Computed values

According to r²SCAN+D4, H4Li2O6Te (C2/m) has a formation energy from the elements of -1.4 eV atom⁻¹.
According to r²SCAN+D4, Ir4Li3Te12Zr2 (P2/m) has a formation energy from the elements of -0.7 eV atom⁻¹.
At the r2SCAN meta-GGA level, B8CoMn (P2/m) shows a formation energy from the elements of -0.1 eV atom⁻¹.
At the r²SCAN+rVV10 level, Be7HgTe8 (Cm) shows a formation energy from the elements of -0.4 eV atom⁻¹.
At the r2SCAN meta-GGA level, 2H-CuO2Y (P63/mmc) shows a formation energy from the elements of -2.6 eV atom⁻¹.
According to r2SCAN meta-GGA, Co2NTa4 (Fd-3m) has a formation energy from the elements of -0.6 eV atom⁻¹.
According to r2SCAN meta-GGA, Ba8Hf6O19 (P4/nmm) has a formation energy from the elements of -3.5 eV atom⁻¹.
According to r2SCAN meta-GGA, AsLiSr (P63/mmc) has a formation energy from the elements of -1.2 eV atom⁻¹.
At the r²SCAN+rVV10 level, niobium hemicarbide (P-3m1) shows a formation energy from the elements of -0.6 eV atom⁻¹. Experimentally, Nb2C (phase not stated) has a formation enthalpy of -190 kJ/mol (298 K).
At the r2SCAN meta-GGA level, Ge2NY4 (I4/mmm) shows a formation energy from the elements of -1.2 eV atom⁻¹.
At the r²SCAN+rVV10 level, Ba2Mg2Sb2Te (R-3m) shows a formation energy from the elements of -1.3 eV atom⁻¹.
At the r²SCAN+U+rVV10 level, Ni2O7Y2 (Fd-3m) shows a formation energy from the elements of -2.2 eV atom⁻¹.
According to r2SCAN meta-GGA, Cs2UO4 (I4/mmm) has a formation energy from the elements of -2.8 eV atom⁻¹. As measured, Cs2UO4 (I4/mmm) has a formation enthalpy of -1928 kJ/mol (298.15 K).
According to r2SCAN meta-GGA, Hf4N3Pb2 (P-3m1) has a formation energy from the elements of -1.3 eV atom⁻¹.
At the r²SCAN+rVV10 level, silicon(II) chloride (Cmcm) shows a formation energy from the elements of -1.2 eV atom⁻¹.
According to r2SCAN meta-GGA, CaHf2O5 (Cmcm) has a formation energy from the elements of -3.7 eV atom⁻¹.
According to r2SCAN meta-GGA, F4SnZn (C2/c) has a formation energy from the elements of -2.5 eV atom⁻¹.
At the r2SCAN meta-GGA level, AlGaGe6Pt8 (Pm) shows a formation energy from the elements of -0.6 eV atom⁻¹.
According to r2SCAN meta-GGA, B4Hf2N4Zr5 (R3m) has a formation energy from the elements of -1.5 eV atom⁻¹.
At the r²SCAN+U level, AcFeGe2O7 (P3121) shows a formation energy from the elements of -2.3 eV atom⁻¹.
At the r2SCAN meta-GGA level, MgN4Zr3 (I4/mmm) shows a formation energy from the elements of -1.8 eV atom⁻¹.
According to r²SCAN+rVV10, As3BiO6 (P21212) has a formation energy from the elements of -1.3 eV atom⁻¹.
At the r²SCAN+rVV10 level, BiSb3O6 (P4332) shows a formation energy from the elements of -1.4 eV atom⁻¹.
At the r2SCAN meta-GGA level, BiO6SrVZn (Pnma) shows a formation energy from the elements of -2.3 eV atom⁻¹.
At the r2SCAN meta-GGA level, CdCu2GeS2Se2 (C2) shows a formation energy from the elements of -0.5 eV atom⁻¹.
According to r²SCAN+rVV10, K2S11Sn2Y4 (P4/ncc) has a formation energy from the elements of -1.7 eV atom⁻¹.
According to r²SCAN+rVV10, CdI2-type MgBr2 (P-3m1) has a formation energy from the elements of -1.7 eV atom⁻¹. Experiment gives MgBr2 (P-3m1) a formation enthalpy of -524.3 kJ/mol (hexagonal, 298 K).
At the r²SCAN+rVV10 level, RbZr4Cl5 (P2/c) shows a formation energy from the elements of -1.7 eV atom⁻¹.
At the r2SCAN meta-GGA level, Bi4O18Ti9 (P-1) shows a formation energy from the elements of -2.8 eV atom⁻¹.
According to r2SCAN meta-GGA, HfO5Sc2 (C2/c) has a formation energy from the elements of -3.8 eV atom⁻¹.
According to r²SCAN+rVV10, Al4As8Hg2SiSn (C2) has a formation energy from the elements of -0.3 eV atom⁻¹.
According to r2SCAN meta-GGA, CoFeTi2 (Fm-3m) has a formation energy from the elements of -0.3 eV atom⁻¹.